Q: What does r2SCAN meta-GGA give for Tl2CdSnTe3Se [Cm]?
A: The crystallographic density Dx is 7.462 g cm⁻³, the average nearest-neighbour interatomic distance is 2.924 Å, the unit-cell edge length a is 8.753 Å, the b-axis lattice constant is 12.59 Å, the length of lattice vector c is 6.211 Å and the lattice angle β of the conventional cell is 134.2 deg.

Task: estimate the DFT (PBEsol) result for ZrAuLi [I4mm] (on the lattice of ZrAuCu).
Answer: average nearest-neighbour interatomic distance 2.728 Å and average Li-site bond length (10 nearest neighbors) 2.813 Å

Q: What does r2SCAN+D3(BJ)+SOC give for HfTa2S5Se [P3m1]?
A: The density of states within about 0.2 eV of the Fermi energy is 0.457 states/eV per atom.

Q: What does HSE06+D3(BJ) give for BiSbTe5 [Cm]?
A: The theoretical smallest valence-to-conduction band gap at the same k-point is 0.736 eV.

Task: estimate the DFT (PBEsol) result for Zn4GaAl [Pmmm].
Answer: cell volume per atom 15 Å³/atom

Task: estimate the PET-OMat-S (machine-learned potential) result for Cu6InSn [Fm-3m].
Answer: G_Hill 31.44 GPa, Hill-averaged Young's modulus 85.77 GPa, stiffness matrix element C11 125.7 GPa, stiffness matrix element C12 94.71 GPa, stiffness matrix element C44 50.28 GPa and ν_VRH 0.364

Task: estimate the r2SCAN meta-GGA result for SrNiSeO6 [P312] (using the SrNiTeO6 cell parameters) (remark: without LO-TO splitting).
Answer: top zone-centre optical mode 687 cm-1

Task: estimate the r2SCAN meta-GGA result for D03 Cu3Al (ε_[111] = +1.5%, uniaxial) (remark: without LO-TO splitting).
Answer: top zone-centre optical mode 302 cm-1

Task: estimate the MS-B86bl result for BaGe2Te3 [P-3m1].
Answer: harmonic mean of the directional hole effective masses 0.292 mₑ

Q: What does HISS give for Nb2PtNi [Cmmm]?
A: The density of states within about 0.4 eV of the Fermi energy is 0.455 states/eV per atom.

Q: What does HSE06 hybrid DFT give for Mg5HgSe4Te2 [P3m1]?
A: The cell volume per atom is 29 Å³/atom.

Task: estimate the TASK result for YInSi2O7 [C2].
Answer: theoretical band gap 5.8 eV

Q: What does r2SCAN+rVV10 give for Hg2Zn3S4Se [Imm2]?
A: The enthalpy of formation is -0.7 eV per atom.

Q: What does AM05 give for LuWO4 [P2/c] (at 20 GPa)?
A: The density of states within about 0.4 eV of the Fermi energy is 0.465 states/eV per atom.

Task: estimate the HSE06 hybrid DFT result for ZrIn2Ga [I4/mmm].
Answer: bulk modulus B0 93 GPa

Q: What does r2SCAN meta-GGA give for NaSrSCl [R3m]?
A: The orientation-averaged phonon thermal conductivity at 300 K is 2.245 W/m·K, the lattice contribution to the thermal conductivity normal to the c axis at 300 K is 2.721 W/m·K, the c-axis lattice thermal conductivity at 300 K is 1.291 W/m·K and the average lattice thermal conductivity of the isotopically pure crystal at 300 K is 2.256 W/m·K.

Q: What does r2SCAN+SOC give for Cs2CaMgI2Br4 [I4/mmm] (remark: doubtful: it includes the strain energy of another functional's geometry)?
A: The enthalpy of formation is -2.0 eV per atom.

Q: What does DD-r2SCANH give for H5NCl2 [Imm2]?
A: The theoretical smallest valence-to-conduction band gap at the same k-point is 9.119 eV.

Task: estimate the HSE06 hybrid DFT result for Co2VSi2 [I4/mmm] (remark: without LO-TO splitting).
Answer: top zone-centre optical mode 587 cm-1

Task: estimate the DFT (PBEsol) result for CdGaAsSe [R3m] (remark: doubtful: the gap is so narrow that the bands may be crossed or inverted).
Answer: theoretical band gap 0.1 eV

Task: estimate the DFT (PBEsol) result for InGa4P4Sb [R3m] (+4.5% [11-20]/[1-100] shear strain).
Answer: E_strained − E_unstrained 5.751 meV/atom and shearing stress 1.905 GPa

Q: What does DFT-LDA give for InAsS [P2_1/m] (ε_[100] = +0.8%, uniaxial)?
A: The cell volume per atom is 21 Å³/atom.

Task: estimate the optB88-vdW result for Sn2Se3 [P-3m1].
Answer: density of states within about 0.2 eV of the Fermi energy 0.475 states/eV per atom

Q: What does PET-OMat-S (machine-learned potential) give for Pd2Zn3 [P-3m1]?
A: The enthalpy of formation is -0.4 eV per atom.

Q: What does HSE06 hybrid DFT give for SiGeC3 [Cm]?
A: The cell volume per atom is 10 Å³/atom.

Task: estimate the DFT (PBEsol) result for KNaCd2Bi2 [P4mm] (using the KNaMg2Bi2 cell parameters).
Answer: density of states within about 0.2 eV of the Fermi energy 0.104 states/eV per atom

Task: estimate the DFT (PBEsol) result for LiZrRhGe [F-43m] (remark: doubtful: two programs disagree under PBEsol).
Answer: harmonic mean of the directional hole effective masses 0.918 mₑ

Task: estimate the rev-vdW-DF2 result for Zr2WV3 [R-3m].
Answer: density of states within about 0.2 eV of the Fermi energy 1.542 states/eV per atom

Task: estimate the MACE-MPA-0 (machine-learned potential) result for Sc4Fe3Ru [Im-3m].
Answer: bulk modulus B0 119 GPa

Task: estimate the HISS+SOC result for In3AlP3Sb [R3m].
Answer: theoretical band gap 0.2 eV

Task: estimate the PBEsol+DMFT result for La2ZrNbGe2 [Immm].
Answer: maximum dynamically screened moment of a d shell in the paramagnetic state 0.183 Bohr magnetons, instantaneous d-shell moment (maximum over sites) 1.761 Bohr magnetons and mass enhancement factor 1.035

Task: estimate the r2SCAN meta-GGA result for CsLiMnTe2 [I-4m2] (+1.6% biaxial strain in the (001) plane) (remark: not the ground state; without LO-TO splitting).
Answer: top zone-centre optical mode 302 cm-1